When HfCr2Al4 (I4/mmm) is calculated with DFT-r2SCAN, the closest Cr–Cr contact distance is 2.54 angstrom, the closest Al–Al contact distance is 2.57 angstrom and the Hf–Al nearest-neighbor distance is 2.83 angstrom. We ran DFT-HSE06 on LaF3 (Pnma) and found that its computed minimum direct band gap is 9.74 eV, its bandgap calculated with spin–orbit coupling (SOC) is 9.68 eV and its computed spin-orbit-corrected direct band-gap energy is 9.68 eV. In the lab, LaF3 (P-3c1) shows a band gap of 9.7 eV and a band gap of 10.0 eV (approximate value). We ran DFT-r2SCAN on RbCu4F8 (C2/m) and found that its atomic volume is 17.5 A^3/atom. When Zr3MoAl8 (R3m) is calculated with DFT-r2SCAN, the number of electrons in occupied 4d states per Zr atom is 3.2, the centroid of the occupied Zr 4d PDOS (E_F = 0) is -2.08 eV, the number of electrons in occupied 4d states per Mo atom is 5.5, the centroid of the occupied Mo 4d PDOS (E_F = 0) is -2.05 eV, the number of electrons in occupied 3p states per Al atom is 2.3 and the centroid of the occupied Al 3p PDOS (E_F = 0) is -4.18 eV.